Simulation summary

crystal; symmetry; case; method; remark; Np↑ − Np↓ in the atom's PAW sphere [electrons]
sapphire (aluminum oxide); -; Al-site Fe (Fe_Al), charge -1, spin 2, about C1 symmetry, nucleus: O with 3 Al at 1.80 to 1.91 Å and 1 Fe at 2.01 Å, 2.01 Å from the atom with the most spin; HSE06 hybrid DFT; -; 0.029
monoclinic hafnia; -; W at an interstitial site (W_i), charge +1, spin 1/2, about C1 symmetry, nucleus: O with 4 Hf at 2.13 to 2.35 Å, 2.85 Å from the atom with the most spin; HSE06 hybrid DFT; -; 0.030
α-quartz SiO2; P3221; Sc on Si's site, charge +1, spin 1, about C1 symmetry, nucleus: O with 1 Si at 1.66 Å, with the most spin; HSE06 hybrid DFT; a lower, rearranged state exists; 0.747
β-silicon nitride; #176; Si-site Y (Y_Si), charge +1, spin 1, about Cs symmetry, nucleus: N with 2 Si at 1.78 Å, with the most spin; HSE06 hybrid DFT; -; 1.008
monoclinic zirconium dioxide; -; Zr-site Al (Al_Zr), charge +1, spin 1, about C1 symmetry, nucleus: O with 3 Zr at 2.05 to 2.17 Å, 4.71 Å from the atom with the most spin; HSE06 hybrid DFT; a lower, rearranged state exists; 0.058